DFT results

Within r²SCAN-D4/SMD//B3LYP-D4, Mo–O scission in MoO3 by NH2OH(aq) (attacking atom: O, cluster model: MoO2(OH)-OMoO2OH) (3 further explicit waters, etchant at 1 mol/L, a path on which the metal first binds the new group) (remark: this method missed its lab check; rough, as its top isn't a saddle; the metal has fewer neighbors than in many solids, so may react far more easily than its film; the metal may hold too few waters; ωB97M-V's barriers on metals are below measured ones; forms with a further bridge, which can be much lower, were left out) is found to have a free energy of activation ΔG_act (25 °C, max. rise from reactants or any prior minimum) of 47.9 kJ/mol and a base-10 logarithm of the per-bond Eyring rate in s⁻¹ at 25 °C and an etchant concentration of 1 mol L⁻¹ of 4.4.

the aqueous cleavage of the Si-O bond of SiF2-O in the ring SiF2O(SiH2O) (a cluster model of strained SiO2) by acid hydrolysis with H3O⁺ (3 further explicit waters, etchant at 1 mol/L, associative path) was studied in ωB97M-V/C-PCM//B3LYP-D4 (remark: this method missed its lab check; rough, as its top isn't a saddle; probably too high, as the hydronium must stay beside the bond), where its free energy of activation ΔG_act (25 °C, max. rise from reactants or any prior minimum) equals 38.8 kJ/mol and its base-10 logarithm of the per-bond Eyring rate in s⁻¹ at 25 °C and an etchant concentration of 1 mol L⁻¹ equals 6.0.

hydrolytic Si–N scission mediated by aqueous H3PO4 in a Si(NH2)2(OH)-N(SiH3)2 cluster representing silicon nitride (3 further explicit waters, etchant at 1 mol/L, an alternative to the lowest path found, associative path) was studied in LC-ωPBE-D3(BJ)/SMD//B3LYP-D4 (remark: this method missed its lab check; ωB97M-V's Si-N barriers are far below those from measured etch rates), where its free energy of activation ΔG_act (25 °C, max. rise from reactants or any prior minimum) equals 85.8 kJ/mol.

aqueous-phase acidic Si–F hydrolysis with H3O⁺ in a Si(SiH3)3–F cluster representing silicon after halogen etching (1 further explicit water, etchant at 1 mol/L, direct path with no adduct) was studied in ωB97M-V/SMD//B3LYP-D4 (remark: this method missed its lab check; rough, as its top isn't a saddle; with so few waters the separated reactants lie too high, so the etchant seems too reactive), where its free energy of activation ΔG_act (25 °C, max. rise from reactants or any prior minimum) equals 102.8 kJ/mol, its base-10 logarithm of the per-bond Eyring rate in s⁻¹ at 25 °C and an etchant concentration of 1 mol L⁻¹ equals -5.2 and its decimal logarithm of the second-order Eyring rate coefficient per bond in dm³ mol⁻¹ s⁻¹ at 25 °C and infinite dilution equals -5.2.

Within PBE0-D3(BJ)/SMD//B3LYP-D4, hydrolytic Si–N scission mediated by aqueous H2SO4 in a Si(NH2)3-NHSiH3 cluster representing silicon nitride (3 further explicit waters, etchant at 1 mol/L, its parts already together, an alternative to the lowest path found, associative path) (remark: this method missed its lab check; rough, as a constrained structure stands in for a saddle; ωB97M-V's Si-N barriers are far below those from measured etch rates) is found to have a free energy of activation ΔG_act (25 °C, max. rise from reactants or any prior minimum) of 52.5 kJ/mol.

aqueous Si-O scission with NH3 as the etching species (SiF3-OSiH3 cluster for SiO2) (3 further explicit waters, etchant at 1 mol/L, associative path) was studied in ωB97M-V/SMD//B3LYP-D4 (remark: this method missed its lab check), where its activation free energy at 25 °C (largest rise from the reactants or any earlier minimum, on or off the pathway) equals 75.3 kJ/mol, its base-10 logarithm of the per-bond Eyring rate in s⁻¹ at 25 °C and an etchant concentration of 1 mol L⁻¹ equals -0.4 and its decimal logarithm of the second-order Eyring rate coefficient per bond in dm³ mol⁻¹ s⁻¹ at 25 °C and infinite dilution equals 6.9.

the aqueous oxidation of the Ga-As bond of GaCl2(H2O)-AsH2 (a cluster model of GaAs) by H2O2 (3 further explicit waters, etchant at 1 mol/L, an alternative to the lowest path found, multistep oxidation) was studied in PBE0-D3(BJ)/SMD//B3LYP-D4 (remark: this method missed its lab check; the metal has fewer neighbors than in many solids, so may react far more easily than its film; the metal may hold too few waters; ωB97M-V's barriers on metals are below measured ones), where its free energy of activation ΔG_act (25 °C, max. rise from reactants or any prior minimum) equals 78.1 kJ/mol.

the aqueous cleavage of the Ge-Si bond of Ge(OSiH3)3-SiH3 (a cluster model of SiGe under its native oxide) by HF (3 further explicit waters, etchant at 1 mol/L, an alternative to the lowest path found, associative path) was studied in PBE0-D3(BJ)/SMD//B3LYP-D4 (remark: this method missed its lab check; ωB97M-V's barriers for Ge and SiGe are far above those from measured etch rates), where its free energy of activation ΔG_act (25 °C, max. rise from reactants or any prior minimum) equals 195.7 kJ/mol.

HF2⁻-mediated Si–O bond scission in the SiO2 model cluster Si(OH)3-OSi(OH)3 in water (no further explicit waters, etchant at 1 mol/L, associative path) was studied in ωB97M-V/C-PCM//B3LYP-D4 (remark: this method missed its lab check; with so few waters the separated reactants lie too high, so the etchant seems too reactive), where its free energy of activation ΔG_act (25 °C, max. rise from reactants or any prior minimum) equals 43.7 kJ/mol and its base-10 logarithm of the per-bond Eyring rate in s⁻¹ at 25 °C and an etchant concentration of 1 mol L⁻¹ equals 5.1.

Within PBE0-D3(BJ)/SMD//B3LYP-D4, the aqueous cleavage of the Ge-Ge bond of GeH2(GeH3)-GeH3 (a cluster model of germanium) by HF2⁻ with NH4⁺ (3 further explicit waters, etchant at 1 mol/L, its parts already together, an alternative to the lowest path found, direct path with no adduct) (remark: this method missed its lab check; rough, as a constrained structure stands in for a saddle; ωB97M-V's barriers for Ge and SiGe are far above those from measured etch rates) is found to have a free energy of activation ΔG_act (25 °C, max. rise from reactants or any prior minimum) of 163.4 kJ/mol.

Within LC-ωPBE-D3(BJ)/SMD//B3LYP-D4, water-induced Si–Ge bond scission in aqueous SiH(OH)2-GeH3 (a molecular model of SiGe) (3 further explicit waters, in pure water, a second alternative to the lowest path found, associative path) (remark: this method missed its lab check; ωB97M-V's barriers for Ge and SiGe are far above those from measured etch rates) is found to have a free energy of activation ΔG_act (25 °C, max. rise from reactants or any prior minimum) of 101.0 kJ/mol.

Within PBE0-D3(BJ)/SMD//B3LYP-D4, the aqueous cleavage of the Si-N bond of Si(OH)3-NHSi(CH3)3 (a cluster model of SiCN) by water (3 further explicit waters, in pure water, an alternative to the lowest path found, associative path) (remark: this method missed its lab check; ωB97M-V's Si-N barriers are far below those from measured etch rates) is found to have a free energy of activation ΔG_act (25 °C, max. rise from reactants or any prior minimum) of 82.1 kJ/mol.